Computed values

ordered In0.5Ga0.5BAs2 in #1, (010) surface, 9.2 Å thick film by HISS => calculated band-gap energy 1.37 eV
CaPd2Sn, (001) film, about 11 Å thick (on the ordered crystal's own axes), with Sr for the outermost Ca by HSE12 => calculated band-gap energy 0.00 eV
Ba7Sr4Ca, (10-10) film, about 12 Å thick (on the ordered crystal's own axes), with Rb for the outermost Ba by HSEsol => calculated band-gap energy 0.00 eV
FeNi4 in #12, (100) surface, 10.7 Å thick film by DFT-PBEsol => calculated band-gap energy 0.00 eV